Computed values

Calculations on the thorium rhodium antimonide ThRhSb [F-43m] (300 K) with r²SCAN+rVV10 yield a frequency below which heat is carried (50%) of 65 cm-1 and a frequency below which heat is carried (90%) of 117 cm-1.